Simulation summary

Bi1 O3 Y3 (Pm-3n) by r2SCAN meta-GGA => cell volume per atom 18.7 Å³/atom
B6 O18 Pb1 Sr6 Zr1 (R-3) by r²SCAN+rVV10 => calculated density 4.69 g/cm3, decomposition energy (negative if stable) 13 meV atom⁻¹, cohesion energy 6.45 eV/atom
monoclinic lanthanum oxyorthosilicate by r2SCAN meta-GGA => static relative permittivity 14.6
Al3 P2 Sb1 (I-4m2) by r²SCAN+rVV10 => calculated density 3.18 g/cm3, decomposition energy (negative if stable) 63 meV atom⁻¹, cohesion energy 4.03 eV/atom
C14 HfAl2 (P63/mmc) by GGA-PBEsol => heat of formation -0.45 eV/atom
YNi3 (P-4m2), neutral Ni vacancy by r2SCAN meta-GGA => vacancy-induced Δμ_tot -0.58 μ_B
Ir1 V7 (I4/mmm), (211) face by r2SCAN meta-GGA => work function Φ 3.86 eV
C9 Cs1 Ga1 Te2 (Fmmm), (001) face by r²SCAN+rVV10 => surface energy 0.13 J/m2